Computed values

Within DFT (r2SCAN), Tl3VS4 [I-43m] (temperature: 600, doping: 21) is found to have an electron conductivity effective mass at n = 10²¹ cm⁻³ and 600 K of 3.00 m_e, a complexity factor N$_{v}$*K* for n-type doping of 10²¹ carriers/cm³ at 600 K of 2.0, a best-axis power factor S²σ at optimal electron doping at 600 K for a relaxation time of 10 fs of 37.3 μW/(cm K²), a conductivity effective mass m*$_{c}$ at 600 K for a hole concentration of 10²¹ cm⁻³ of 2.61 m_e, a p-type Fermi surface complexity factor N$_{v}$*K* (10²¹ cm⁻³, 600 K) of 3.0 and a maximum p-type power factor along the best axis at 600 K (τ = 10 fs) of 50.1 μW/(cm K²). Tl3NbSe4 [I-43m] (temperature: 600, doping: 21) was studied in DFT (r2SCAN), where its electron conductivity effective mass at n = 10²¹ cm⁻³ and 600 K equals 1.79 m_e, its complexity factor N$_{v}$*K* for n-type doping of 10²¹ carriers/cm³ at 600 K equals 2.4, its best-axis power factor S²σ at optimal electron doping at 600 K for a relaxation time of 10 fs equals 38.2 μW/(cm K²), its conductivity effective mass m*$_{c}$ at 600 K for a hole concentration of 10²¹ cm⁻³ equals 1.01 m_e, its p-type Fermi surface complexity factor N$_{v}$*K* (10²¹ cm⁻³, 600 K) equals 3.7 and its maximum p-type power factor along the best axis at 600 K (τ = 10 fs) equals 49.7 μW/(cm K²). Within DFT (r2SCAN), β-PtO$_{2}$ [#58] (temperature: 600, doping: 21) is found to have an electron conductivity effective mass at n = 10²¹ cm⁻³ and 600 K of 2.03 m_e, a complexity factor N$_{v}$*K* for n-type doping of 10²¹ carriers/cm³ at 600 K of 5.8, an n-type PF_best/PF_worst at 600 K and the optimal doping for the best axis of 1.2, a p-type Fermi surface complexity factor N$_{v}$*K* (10²¹ cm⁻³, 600 K) of 4.5 and a p-type power factor anisotropy at 600 K (best-axis peak over worst-axis value at the same doping) of 2.3. Within DFT (r2SCAN), rhombohedral PtPbF$_{6}$ [#166] (temperature: 600, doping: 21) is found to have an electron conductivity effective mass at n = 10²¹ cm⁻³ and 600 K of 1.29 m_e, a complexity factor N$_{v}$*K* for n-type doping of 10²¹ carriers/cm³ at 600 K of 1.4, a best-axis power factor S²σ at optimal electron doping at 600 K for a relaxation time of 10 fs of 18.4 μW/(cm K²), a conductivity effective mass m*$_{c}$ at 600 K for a hole concentration of 10²¹ cm⁻³ of 5.34 m_e, a p-type Fermi surface complexity factor N$_{v}$*K* (10²¹ cm⁻³, 600 K) of 0.8 and a maximum p-type power factor along the best axis at 600 K (τ = 10 fs) of 41.9 μW/(cm K²).